Computed values

Q: What does HSE06 give for PbHg₂ZnTe₄ (R3m) (lattice fixed to that of CdHg₂ZnTe₄)?
A: The theoretical energy gap is 0.77 eV.